{"compound": "Ni2Si/Si (110), with segregated B", "method": "r²SCAN with HSE06 band edges", "remark": "this method failed its lab check", "φBn [eV]": 0.69, "φBp [eV]": 0.43}
{"compound": "Ti (0001)/wurtzite-structured ZnO (10−10) interface", "method": "r²SCAN+rVV10 with HSE06 band edges", "φBn [eV]": -0.17}
{"compound": "face-centered cubic Pd (100) contact on cubic SrTiO3 (100)", "method": "r²SCAN+rVV10 with HSE06 band edges", "remark": "this method failed a lab check: a barrier's change between two metals on one substrate", "φBn [eV]": 0.68, "φBp [eV]": 2.65}
{"compound": "cubic Laves phase YRh2 (100) contact on SiO2 (100) [I-42d]", "method": "r²SCAN+rVV10 with HSE06 band edges", "remark": "this method failed a lab check: a barrier's change between two metals on one substrate", "φBn [eV]": 1.94, "φBp [eV]": 5.88}